Calculated properties

| compound | space group | functional | site moments (Ti) [μB] |
|---|---|---|---|
| monoclinic Ti2Nb3Zn2 | C2/m | r²SCAN | 0.70 |